| crystal | space group | method | shear modulus of elasticity [GPa] | tensile modulus [GPa] |
|---|---|---|---|---|
| barium tellurite | P41, no. 76 | r2SCAN meta-GGA | 13 | 33 |
| Ag1 Ba1 F1 Se1 | P4/nmm, no. 129 | r2SCAN meta-GGA | 24 | 63 |
| ordered In0.8Ga0.2N | Pna21, no. 33 | r²SCAN+rVV10 | 64 | 169 |
| As3 Ca2 Ga1 In1 Pt1 | P-3m1, no. 164 | r²SCAN+rVV10 | 32 | 84 |